vacancy-compensated Sc-doped Pca2₁ HfO2, Sc on 12.5% of cation sites and vacancies on 3.12% of O sites, (111)-oriented film at -2% biaxial strain, single Hf28Sc4O62 special quasirandom structure, lowest unconstrained polarization-switching path found for 32 formula units by HSE06 on r2SCAN+rVV10 geometries -> calculated band gap (at the transition state) 5.84 eV
beryllium- and zirconium-codoped wurtzite GaN, with 4.17% and 4.17% of cation sites occupied, respectively, zero pressure, single Ga44Be2Zr2N48 SQS realization, lowest switching path found with all atoms free to move independently, 48 f.u. by HSE06 on r2SCAN+rVV10 geometries -> calculated band gap (at the transition state) 3.13 eV
zinc blende GaN with Mg on 16.7% of the cation sites and Ge on 16.7% of the cation sites, stress-free, one quasi-random Ga32Mg8Ge8N48 cell by HSE06 on r2SCAN+rVV10 geometries (remark: this method missed its lab check) -> calculated band gap (counting any defect levels) 2.84 eV
m-HfO2 (space group P21/c) with La on 12.5% of the cations and 3.12% of the O sites vacant for charge compensation, dopants filling successive adjacent cation planes perpendicular to the polar phase's a axis, Hf28La4O62 supercell, cell shape and volume relaxed to zero stress by HSE06 (remark: not checked against measurements) -> calculated band gap (counting any defect levels) 5.08 eV
beryllium- and zirconium-codoped wurtzite GaN, with 25% and 25% of cation sites occupied, respectively, fully relaxed Ga24Be12Zr12N48 supercell, one special quasi-random structure by r2SCAN+rVV10 (remark: the same calculation in HSE06 missed its lab check) -> calculated band gap (counting any defect levels) 2.44 eV
a CuInP2S6-type monolayer of CuInP2Se6, at -4% biaxial strain, relaxed from a polar start, dipole pointing down by r2SCAN (remark: not checked against measurements) -> calculated band gap 1.57 eV
two-layer stack of CdI2-type ZnBr2 atop HfSe2 in antiparallel AbC AcB order, stacking listed bottom to top, anions in uppercase, layers strained to a common in-plane lattice constant by rev-vdW-DF2 with spin-orbit coupling (remark: not checked against measurements) -> calculated band gap 0.33 eV
cubic zinc-blende AlN with 4.17% of the cations substituted by Ca and 4.17% by Ge, fully relaxed Al44Ca2Ge2N48 supercell, one special quasi-random structure by PBEsol (remark: the same calculation in HSE06 missed its lab check) -> calculated band gap (counting any defect levels) 2.01 eV
a (001) superlattice of anatase TiO2 and SnO2, 5 and 1 cation planes in turn, stress-free, space group I-4m2 by DD-PBE0 on r2SCAN+rVV10 geometries (remark: not checked against measurements) -> calculated band gap 3.53 eV
o-ZrO2 (Pca2₁, polar) with 1.56% of O sites vacant and uncompensated, (111) film at 0% biaxial strain, Zr32O63 cell, lowest unconstrained path found for polarization reversal in 32 formula units by HSE06 on r2SCAN+rVV10 geometries -> calculated band gap (at the transition state) 2.17 eV
P42/nmc ZrO2 containing 6.25 cation% Al, 3.12 cation% Si and compensating vacancies on 1.56% of O sites, fully relaxed Zr29Al2SiO63 supercell, one special quasi-random structure by r2SCAN+rVV10 (remark: not checked against measurements) -> calculated band gap (counting any defect levels) 4.40 eV
cubic zinc-blende AlN with 12.5% of the cations substituted by Zn and 12.5% by Sn, fully relaxed Al36Zn6Sn6N48 supercell, one special quasi-random structure by HSE06 on r2SCAN+rVV10 geometries (remark: this method missed its lab check) -> calculated band gap (counting any defect levels) 2.91 eV
polar orthorhombic (Pca21) ZrO2 with C on 3.12% of the anion sites and compensating vacancies on 3.12% of the O sites, Zr32C2O60 supercell, cell shape and volume relaxed to zero stress by LDA (remark: not checked against measurements) -> calculated band gap (counting any defect levels) 2.17 eV
layered hexagonal (held flat) ZnO with Li on 4.17% of the cation sites and Al on 4.17% of the cation sites, stress-free, one quasi-random Zn44Li2Al2O48 cell by PBEsol (remark: the same calculation in HSE06 missed its lab check) -> calculated band gap (counting any defect levels) 0.94 eV
P21/c Hf0.5Zr0.5O2 co-doped with 12.5% Gd and 6.25% Si on the cation sublattice, charge-compensated by vacancies on 3.12% of O sites, fully relaxed Hf13Zr13Gd4Si2O62 supercell, one special quasi-random structure by LDA (remark: not checked against measurements; 4f levels left out) -> calculated band gap (counting any defect levels) 3.56 eV
vacancy-compensated Li-doped Pca2₁ HfO2, Li on 6.25% of cation sites and vacancies on 4.69% of O sites, fully relaxed Hf30Li2O61 supercell, one special quasi-random structure by LDA (remark: not checked against measurements) -> calculated band gap (counting any defect levels) 3.99 eV
erbium-doped Hf0.5Zr0.5O2, antipolar orthorhombic phase (Pbca), 6.25% of cation sites doped, 1.56% of oxygen sites vacant as compensation, epitaxially strained to the (001) plane of the polar phase at 0% biaxial strain, in its own lowest-energy orientation, single Hf15Zr15Er2O63 SQS by HSE06 on r2SCAN+rVV10 geometries (remark: not checked against measurements; 4f levels left out) -> calculated band gap (counting any defect levels) 5.02 eV
wurtzite ZnO with In on 12.5% of the cation sites and compensating vacancies on 6.25% of the cation sites, stress-free, one quasi-random Zn39In6O48 cell by HSE06 on r2SCAN+rVV10 geometries (remark: this method missed its lab check) -> calculated band gap (counting any defect levels) 2.22 eV
strontium- and silicon-codoped wurtzite GaN, with 25% and 25% of cation sites occupied, respectively, zero external stress, single Ga24Sr12Si12N48 SQS cell, concerted ferroelectric switching via layered hexagonal geometry by HSE06 on r2SCAN+rVV10 geometries -> calculated band gap (at the transition state) 1.57 eV
perovskite BaTiO3 with 1 Na for Ba and 1 Ta for Ti in 8 formula units, one quasi-random cell, stress-free, space group Cm by DD-PBE0 on r2SCAN+rVV10 geometries (remark: not checked against measurements) -> calculated band gap 3.79 eV
tetragonal (P42/nmc) HfO2 with Ba on 3.12% of the cation sites and Mo on 3.12% of the cation sites, stress-free, one quasi-random Hf30BaMoO64 cell by HSE06 on r2SCAN+rVV10 geometries (remark: not checked against measurements) -> calculated band gap (counting any defect levels) 3.57 eV
superlattice of alternating (110) layers of perovskite BaTiO3 and BaSnO3, layers alternately 1 and 1 cation planes thick, unstressed cell, SG P4mm by HSE06 on r2SCAN+rVV10 geometries (remark: not checked against measurements) -> calculated band gap 4.19 eV
wurtzite ZnO doped with Ga (12.5% of cation sites), charge-compensated by cation vacancies (6.25% of cation sites), fully relaxed Zn39Ga6O48 supercell, one special quasi-random structure by LDA (remark: the same calculation in HSE06 missed its lab check) -> calculated band gap (counting any defect levels) 0.82 eV
beryllium- and tin-codoped wurtzite AlN, with 12.5% and 12.5% of cation sites occupied, respectively, zero pressure, single Al36Be6Sn6N48 SQS realization, lowest switching path found with all atoms free to move independently, 48 f.u. by HSE06 on r2SCAN+rVV10 geometries -> calculated band gap (at the transition state) 3.26 eV
wurtzite GaN with Zn on 16.7% of the cation sites and Zr on 16.7% of the cation sites, (0001) film at 0% biaxial strain, one quasi-random Ga32Zn8Zr8N48 cell, uniform polarization reversal through the layered hexagonal structure by HSE06 on r2SCAN+rVV10 geometries -> calculated band gap (at the transition state) 2.61 eV
polar orthorhombic (Pca21) Hf0.5Zr0.5O2 with Sr on 6.25% of the cation sites and Ta on 12.5% of the cation sites, stress-free, one quasi-random Hf13Zr13Ta4Sr2O64 cell, lowest unconstrained path found for polarization reversal in 32 formula units by HSE06 on r2SCAN+rVV10 geometries -> calculated band gap (at the transition state) 5.17 eV
(In, F) co-doped anatase TiO2 (1 In_Ti + 1 F_O in 16 f.u.), stress-free Pmm2 phase, lowest-energy configuration sampled by DD-PBE0 on r2SCAN+rVV10 geometries (remark: not checked against measurements) -> calculated band gap 3.60 eV
Zn-doped wurtzite BeO with Zn on 50% of cation sites, zero pressure, single Be24Zn24O48 SQS realization, lowest switching path found with all atoms free to move independently, 48 f.u. by HSE06 on r2SCAN+rVV10 geometries -> calculated band gap (at the transition state) 4.01 eV
perovskite BaZrO3 supercell of 8 formula units with 2 Ba replaced by Na and 1 O removed, stress-free Pmm2 phase, lowest-energy configuration sampled by PBEsol (remark: not checked against measurements) -> calculated band gap 2.64 eV
polar orthorhombic (Pca21) Hf0.5Zr0.5O2 with Sr on 6.25% of the cation sites and compensating vacancies on 3.12% of the O sites, (111) film at -2% biaxial strain, one quasi-random Hf15Zr15Sr2O62 cell, lowest unconstrained path found for polarization reversal in 32 formula units by HSE06 on r2SCAN+rVV10 geometries -> calculated band gap (at the transition state) 5.56 eV
GaN with dual cation substitution by Sr (4.17%) and Sn (4.17%) in the layered-hexagonal (h-BN-type) phase, layers held planar, fully relaxed Ga44Sr2Sn2N48 supercell, one special quasi-random structure by HSE06 on r2SCAN+rVV10 geometries (remark: this method missed its lab check) -> calculated band gap (counting any defect levels) 2.37 eV
zinc blende AlN with Sr on 4.17% of the cation sites and Ge on 4.17% of the cation sites, stress-free, one quasi-random Al44Sr2Ge2N48 cell by PBEsol (remark: the same calculation in HSE06 missed its lab check) -> calculated band gap (counting any defect levels) 1.78 eV